formula & symmetry & case & measured & functional & remark & result \\
\hline
orthorhombic palladium diselenide & Pbca, No. 61 & Ir$_{\mathrm{Pd}}$, site fraction 1/8 & - & PBEsol & - & substitution energy 0.0 eV \\
tetragonal Zr$_5$TaIr$_2$ & P$\bar{4}$m2, No. 115 & - & - & BEEF-vdW & - & ΔH$_f$ -0.4 eV atom⁻¹ \\
cubic Cs$_2$SiH$_6$ & Fm$\bar{3}$m, No. 225 & - & - & PET-MAD-S 1.6 (machine-learned potential) & - & volume 17 Å3/atom \\
CrPtPd6 & P4/mmm & Ga substituting for Pt, 1 in 4 & - & rev-vdW-DF2 & doubtful: it includes the strain energy of another functional's geometry & substitution energy -1.7 eV \\
orthorhombic SrPdAuSn$_2$ & Cmme, No. 67 & - & - & r2SCAN & - & average DOS within approximately ±0.4 eV of the Fermi level 0.402 states/eV per atom \\
SrAuBi$_2$ & - & film with its surfaces parallel to the (100) planes, approximately 7 Å thick, indexed in the unit cell of the ordered structure & - & PBEsol & - & theoretical bandgap energy 0.0 eV \\
wurtzite-stannite Cu$_2$HgSiS$_4$ & - & As$_{\mathrm{Si}}$, site fraction 1/4 & - & PBEsol & - & substitution energy 2.4 eV \\
RbK3Na2As2 & P3m1 & neutral Na-on-K antisite (next to 4 As, 3 K, 3 Na and 1 Rb), 32-atom cell, from the pure elements & - & BEEF-vdW & doubtful: it includes the strain energy of another functional's geometry & E$_f$ 0.0 eV \\
cubic Hf$_2$Ru$_6$B & Fm$\bar{3}$m, No. 225 & Ga$_{\mathrm{B}}$, site fraction 1/4 & - & MACE-MPA-0 (machine-learned potential) & - & substitution energy 3.5 eV \\
monoclinic magnesium metasilicate & Cm, No. 8 & - & MgSiO3 (enstatite, Pbca): band gap = 8.8 eV (300 K, normal-incidence specular reflectance) & HSE06@PBE & - & theoretical bandgap energy 3.6 eV \\
tetragonal Sc$_2$InAlN$_4$(110) slab & P4/mmm, No. 123 & 4.4 Å thin film & - & r²SCAN+D3(BJ)-ATM & - & IP 3.9 eV \\
monoclinic InGaNAs & Cm, No. 8 & neutral O$_{\mathrm{i}}$, 32-site supercell, all Δμ = 0 relative to the elemental phases & - & BEEF-vdW & doubtful: it includes the strain energy of another functional's geometry & E$_f$ -1.4 eV \\